(10-10) Ta₂Fe₃Co surface [P6₃/mmc, #194], 8.1 Å film / PBEsol+DMFT / largest lasting magnetic moment of any d shell in the paramagnetic regime 1.918 Bohr magnetons / instantaneous d-shell moment (maximum over sites) 2.427 Bohr magnetons / mass enhancement m*/m 2.513
Cu₂ZrSSeTe [C2/m, #12] / HSE06 / volume per atom 23.1 A^3/atom
Cd4SnS4Se [Cm], neutral S vacancy (site 3 of 4), 30-atom cell / GGA-PBEsol / mean radial shift ⟨Δr⟩ of the defect's first neighbours (negative if inward) 0.072 Å / maximum displacement of a host atom from its unrelaxed position 0.142 Å
Sc₄RhGa₃ [P4/mmm, #123] / r2SCAN+SOC / electronic density of states near the Fermi level (within about 0.2 eV) 0.471 states/eV per atom
Ti₂CN [P-1, #2] / HSE06 / electronic density of states near the Fermi level (within about 0.4 eV) 0.253 states/eV per atom
Tl₃Sb₂AsTe₆ [C2/m, #12] / HSE06 / volume per atom 32.8 A^3/atom
Mg₄IrZn [I4/m, #87] / r2SCAN+rVV10 / electronic density of states near the Fermi level (within about 0.4 eV) 0.402 states/eV per atom
(010) Ba₆O₅F surface [C2/m, #12], 5.8 Å film / r²SCAN / work function φ 1.94 eV